First-principles data

compound  space group  theory  result
tetragonal Rb2CuGaBr6  I4/m, no. 87  HSE06 hybrid DFT  theoretical band gap 0.5 eV
monoclinic Cs2LiMnCl6  C2/m, no. 12  r2SCAN+U+rVV10  density 3.38 g/cm³; energy above competing phases -10 meV/atom
LaCuOTe  P4/nmm  r2SCAN+rVV10  net moment 0.0 μB/atom
trigonal Mn2FeCl6  P-31m, no. 162  r2SCAN+U  theoretical band gap 3.1 eV
tetragonal TaMo2O6  P42nm, no. 102  r2SCAN+U  net moment 0.0 μB/atom
LiNbO3-type LiOsO3  -  DFT (PBE)  volume 10 Å³/atom
NaNi5O6  C2/m  r2SCAN meta-GGA  density 6.22 g/cm³; energy above competing phases 27 meV/atom; cohesive energy 4.67 eV/atom; states at Fermi level 0.42 per eV per atom
orthorhombic Ba2SiH  Pmn21, no. 31  r2SCAN meta-GGA  energy of formation -0.4 eV/atom